DFT results

* dissociation of an isolated BBr2I molecule into BBrI and Br⁻ upon capture of a free electron: B2GP-PLYP-D3(BJ)//ωB97X-D3(BJ) (remark: not checked against measurements) 0 K thermochemical threshold energy 0.93 eV
* HfSiO4 (space group I41/amd), Mn on Hf's site, in its lowest form at each charge: DD-r²SCAN (remark: not checked against measurements) relaxation volume ΔV_rel of the -1 charge state, Fermi energy at the valence band edge -3.7 Å^3, V_rel (q = -1, EF = CBM) -7.6 Å^3
* the gas-phase oxidative addition CuCl + SiH2Cl2 → Cu(SiH2Cl)Cl2: PBE0-D3(BJ)//ωB97X-D3(BJ) (remark: the same calculation in ωB97M-V missed its lab check on transition metals' reaction enthalpies; a species has a lower, rearranged form; a species is a high-lying triplet, not what would really form) H(products) − H(reactants) at 298 K 172.2 kJ mol⁻¹
* isolated Ti adatom on single-layer MoS2: HSE06//r²SCAN+rVV10 (remark: the same calculation in r2SCAN+rVV10 missed its lab check on barriers; the adatom is metastable, as it's lower once it enters or rearranges the surface; it may sink or react before it hops; functionals disagree on its spin) lowest hopping diffusion barrier 0.392 eV
* gaseous ZnCl2, name: zinc dichloride: ωB97M-V without VV10//ωB97X-D3(BJ) (remark: not checked against measurements) static isotropic electronic polarizability α_iso 7.60 Å^3
* free-standing (011) slab of polar orthorhombic (Pca21) Hf0.5Zr0.5O2 with 8 cation layers, polar axis c, Hf and Zr in alternate planes, at +3% biaxial strain, with 1 × (OH⁻ added on the positive face and H⁺ added on the negative face) per 40 Å² cell: r²SCAN+rVV10 (remark: not checked against measurements) distance between cation planes 7 and 8, counting from the positively polarised side 1.508 angstrom
* wurtzite-structure GaN containing 8.33 at.% calcium and 8.33 at.% silicon relative to total cations, zero stress, one Ga40Ca4Si4N48 special quasirandom structure (SQS): HSE06 hybrid DFT (remark: this method missed its lab check) computed bandgap (counting any defect levels) 2.92 eV
* elementary step Al(N(CH3)2)2(C5H5)* → Al(N(CH3)2)2* + C5H5* over Al3Sc(111) with mixed Al/Sc termination: RPBE//rev-vdW-DF2 (remark: this method puts whole depositions too far uphill) ΔE of reaction with adsorbates at infinite separation -1.23 eV
* the reaction CH2CCCHCHCH* → CH2CCCHCHC* + H* on Rh(211): harmonic transition-state theory on rev-vdW-DF2 (remark: this method missed its lab check on barriers) log10(kf/s⁻¹) at 200 °C 9.2, log10(kf/s⁻¹) at 300 °C 10.0, log10(kf/s⁻¹) at 400 °C 10.5, log10 of the backward rate constant in site⁻¹ s⁻¹ at 300 °C and unit coverages 6.3
* diamond-cubic Ge (space group Fd-3m), interstitial Ge, net spin 0 μB at charge +2 and 1 μB at charge +1: HSE06 hybrid DFT (remark: one charge is never the lowest (negative U)) configuration coordinate displacement ΔQ for the +2/+1 transition 10.73 amu^½ Å, peak atomic displacement for the +2/+1 charge-state pair 0.95 angstrom
* (0001) face of bare cobalt, ordered monolayer of the phosphonic acid C11H23O3P (R-PO(OH)2 → RPO3H* + ½ H2, R = undec-10-enyl), coverage 3.81 molecules nm⁻², 1 per surface cell: optB88-vdW on rev-vdW-DF2 geometries (remark: not checked against measurements) energy of reaction per attached molecule starting from the unfunctionalised substrate and the gas (negative if downhill) -2.91 eV
* non-crystalline Ga-Zn oxide of metal composition Ga:Zn = 1:5, Zn atom (with a share of the trapped electrons; neighbours O at 2.07, 2.17 and 2.21 Å; H at 1.74 Å; nearest metal Zn at 2.43 Å; 1.69 Å from the defect) at an O vacancy holding one H (charge -1; as H on metal; the missing O was bonded to 4 Zn; nearest metals Zn at 1.7 Å, Zn at 2.1 Å, Zn at 2.2 Å, Zn at 2.7 Å and Ga at 3.1 Å): r2SCAN meta-GGA (remark: such values missed their lab check; a learned potential made the glass; it may ionize in a larger cell; metals trap two of the electrons, and in HSE06 such forms are almost never as stable as charge +1) nuclear quadrupole coupling constant C_Q of ⁶⁷Zn -13.0 MHz, electric field gradient asymmetry parameter 0.70